Calculated properties

DFT-r2SCAN predicts that an O atom (bonded to 2 Ga and 1 Zn; 3.12 Å from the defect) at an O vacancy holding one H (charge -1; as H on metal; the missing O was bonded to 1 Ga and 3 Zn; nearest metals Zn at 1.3 Å, Ga at 1.7 Å, Zn at 2.0 Å, Zn at 2.1 Å and Zn at 3.2 Å) in amorphous gallium zinc oxide with an atomic Ga:Zn ratio of 1:2 (remark: such values missed their lab check; a learned potential made the glass; it may ionize in a larger cell; metals trap two of the electrons, and in HSE06 such forms are almost never as stable as charge +1) has a ¹⁷O quadrupolar coupling constant C_Q of -3.75 MHz and a quadrupolar asymmetry parameter ηQ of 0.88. r2SCAN+rVV10 gives initially unpassivated silver (111) surface with bromine adsorbed to an areal density of 13.9 atoms/nm² (surface area of 0.86 nm² per cell) (remark: a rebuilt layer, which a real surface needn't reach) a pre-modification mean Bader charge, lifted surface Ag bonded to 4 added Br of -0.02 e, a post-modification mean Bader charge, lifted surface Ag bonded to 4 added Br of 0.47 e, a ⟨d_Ag–Ag⟩ of intact back bonds prior to surface modification (lifted surface Ag bearing 4 added Br) of 2.881 Å and an avg. d(Ag–Ag) of intact backbonds after modification (lifted surface Ag bound to 4 added Br) of 3.040 Å.